{"compound": "GaN(0001) with 75% of the surface Ga atoms bearing OH and 25% bearing H2O", "system": "reaction OH* + BuSH → SBu* + H2O (BuSH = butanethiol), 1.05 nm² surface unit cell", "method": "r2SCAN+rVV10", "remark": "other bonds change too; the polar slab has an unscreened field; the slab has a lower form", "length of the new Ga-S bond in the product [Å]": 2.27}